First-principles data

Pd$_{5}$BiSe$_{2}$ (space group I4/mmm, no. 139); HSE06+D3(BJ); theoretical bandgap: 0.00 eV
SrTiIr(100) surface (space group P4/nmm, no. 129), thickness t = 4.3 Å; DFT-PBEsol; specific surface energy: 1.10 J/m²
ScNi$_{2}$B$_{2}$C, thin film exposing the (100) face, slab thickness of about 8 Å, surface indexed in the ordered cell; WC; N(E) within ~0.2 eV of E$_{F}$: 0.570 states/eV per atom
YNi$_{4}$Sb$_{2}$ (space group P4$_{2}$/mnm, no. 136); DFT (r2SCAN); N(E) within ~0.4 eV of E$_{F}$: 0.755 states/eV per atom
Sc$_{3}$N$_{2}$ (space group P-3m1, no. 164), neutral Sc vacancy (3-fold site), 35-atom simulation cell; DFT-PBEsol; N(E) within ~0.4 eV of E$_{F}$: 0.429 states/eV per atom
Pt$_{2}$CuAl$_{5}$ (space group Cmmm, no. 65); DFT (r2SCAN); V/N: 14.6 Å³/atom
Pd$_{6}$InSn (space group P-6m2, no. 187); MACE-MPA-0 (machine-learned potential); bulk modulus B$_{0}$: 136 GPa
Tl2PtCl4Br2 (space group I4/mmm), (101) surface, thickness t = 22.8 Å; hybrid DFT (HSE06); specific surface energy: 0.04 J/m²
Nb$_{4}$GaSb$_{2}$ (space group I4/mcm, no. 140); DFT-PBEsol; V/N: 19.0 Å³/atom
Co2Sn13 (space group P-1), Pb substituting for Sn (site 1 of 7), 1 in 26; DFT (r2SCAN); lattice parameter a: 6.857 Å; unit-cell edge length b: 6.916 Å; cell length c: 8.835 Å; average distance from the dopant site to its 2 nearest neighbors: 2.467 Å; change in cell volume per atom: 0.390 %
Pd6InBi2, (10-10) film, about 13 Å thick (on the ordered crystal's own axes); DFT-PBEsol; lattice parameter a: 3.231 Å; unit-cell edge length b: 7.522 Å; mean nearest-neighbour (NN) spacing: 2.697 Å; thickness t measured between outermost atomic centres: 11.07 Å
CaY$_{2}$Au$_{3}$ (space group P4/mmm, no. 123); PET-OMat-S (machine-learned potential); lowest zone-center optical phonon frequency (negative if imaginary): 39.12 cm⁻¹
Ba$_{2}$Pd$_{6}$AlSb (space group R-3m, no. 166); DFT-PBEsol; N(E) within ~0.2 eV of E$_{F}$: 0.352 states/eV per atom; isotropic shear modulus μ (Hill approximation): 15.00 GPa; E$_{VRH}$: 42.44 GPa; c$_{11}$: 134.4 GPa; c$_{12}$: 70.56 GPa; c$_{13}$: 59.74 GPa
InSbSe (space group Pm, no. 6), freestanding sheet, 1-layer slab; r2SCAN+rVV10; directional harmonic mean hole mass ⟨1/m$_{h}$*⟩⁻¹: 3.630 m_0
NaLa$_{2}$C$_{3}$O$_{9}$F (space group P-6m2, no. 187), substitutional N on the O site (3-fold site), 1-in-27 replacement; r2SCAN+rVV10; total magnetic moment per cell: 1 μB; highest spin magnetic moment among all atomic sites: 0.449 μB
Ti$_{6}$CSb (space group R-3, no. 148), substitutional Ge on the Sb site, 1-in-4 replacement; r2SCAN+SOC; substitution energy: 0.15 eV